Within r2SCAN on r2SCAN+rVV10 geometries, a surface Rh atom (bonded to 9 Rh, and to C of the adsorbate; 0.1 Å above the adsorbate-free surface's top heavy atom; one of 6 alike) beside the adsorbed product of the step Co(C5H5)(CO)* → Co(C5H5)* + CO* (earlier: CoCp(CO)2 dissociates at its bond to CO) on bare (111)-oriented rhodium surface (coverage 1.01 per nm²) (remark: may be in another magnetic state; the product may have lower forms) is found to have a net Bader charge of the rhodium atom in the ground state of 0.04 e, a net Bader charge of the core-ionized rhodium atom, core-hole charge included of -0.09 e and a difference between the highest and lowest initial-state Rh 3d5/2 shifts of like atoms of 0.06 eV.